First-principles data

Mn4SiO7 (P63) / DFT-r2SCAN / net magnetic moment μ: 0.00 Bohr magnetons per atom
Fe2NiPt (P4mm, tetragonal), under uniaxial strain of +3% in the [001] direction, other dimensions fixed / DFT-PBEsol / net magnetic moment μ: 1.61 Bohr magnetons per atom
As2FeRbZr (I-4m2, tetragonal), ferromagnetic (110) planes stacked antiferromagnetically / DFT-PBEsol / net magnetic moment μ: 0.00 Bohr magnetons per atom
Co3Ir (Pm-3m, cubic), lattice fixed to that of TiCo3 / DFT-PBEsol (remark: doubtful) / net magnetic moment μ: 0.96 Bohr magnetons per atom
Co2Fe3V3 (P-4m2, tetragonal), (001) biaxial strain, ε = +0.5% / DFT-r2SCAN (remark: doubtful) / net magnetic moment μ: 1.10 Bohr magnetons per atom
L10 iron palladium, magnetic ordering: ferromagnetic / DFT-r2SCAN / net magnetic moment μ: 1.72 Bohr magnetons per atom [experimental value: FePd (disordered fcc, Fm-3m): saturation moment per atom 1.5 μB (298 K, atomically disordered)]
Al5Co2MnPtNi (Pm), on the lattice of Fe5Co2MnPtNi / optB86b-vdW / net magnetic moment μ: 0.10 Bohr magnetons per atom
GaTe8V4 (F-43m, cubic) / DFT-r2SCAN / net magnetic moment μ: 0.54 Bohr magnetons per atom
Co2IrNi (Pmm2, orthorhombic) / revPBE / net magnetic moment μ: 1.17 Bohr magnetons per atom
CdMnS2 (Cm, monoclinic) / mBJ / net magnetic moment μ: 0.00 Bohr magnetons per atom
AgCo (R-3m, rhombohedral), magnetic ordering: ferromagnetic / DFT-PBEsol / net magnetic moment μ: 0.84 Bohr magnetons per atom
Au2FeS4Si, sheet / DFT-r2SCAN / net magnetic moment μ: 0.50 Bohr magnetons per atom
Cu2GeO6Sn (R3, rhombohedral), lattice fixed to that of Cd2SnGeO6 / DFT-PBE / net magnetic moment μ: 0.20 Bohr magnetons per atom
AuMnSb (P4/nmm, tetragonal) / WC / net magnetic moment μ: 0.00 Bohr magnetons per atom
CFe6SeZn2 (P4/mmm, tetragonal) / DFT-PBEsol / net magnetic moment μ: 1.15 Bohr magnetons per atom
SeTeV (P3m1, trigonal), lattice fixed to that of NbSeTe / PBE+D3(BJ) / net magnetic moment μ: 0.30 Bohr magnetons per atom